First-principles data

Y4Al4O11 (yttrium aluminum oxide) (No. 1) by DFT-HSE06 -> high-frequency dielectric constant ε_∞ 4.45, refractive index 2.11, linear birefringence 0.104, electronic zero-frequency reflectivity R(0) 0.127, electronic part of the polarisability (α_el) 25.9 Å³ per formula unit